First-principles data

* TaCrB (tantalum chromium boride) in Pnma, no. 62: DFT-r2SCAN net magnetic moment μ 0.00 Bohr magnetons per atom
* tetragonal CsPb2Cl5 in I4/mcm: r2SCAN+rVV10 mh* (ab plane) 2.3 m_0, c-axis hole mass mh,c 7.3 m_0
* Rh2NbIn in I4/mmm: DFT-r2SCAN number of 4d electrons per rhodium atom in filled states 8.3, occupied Rh 4d band centre relative to EF -3.11 eV, number of 4d electrons per niobium atom in filled states 4.0, occupied Nb 4d band centre relative to EF -3.21 eV, number of 5s electrons per indium atom in filled states 1.1, occupied In 5s band centre relative to EF -7.10 eV
* KNaNbOF5 in Pna2_1, no. 33: r2SCAN with spin–orbit coupling SOC-induced valence-band spin splitting 0.00 meV, spin splitting of the conduction band 2 meV